Simulation summary

Within HSE06, RhRuTa2 (Fm-3m) (remark: doubtful: it includes the strain energy of another functional's geometry) is found to have an enthalpy of formation of -0.4 eV/atom.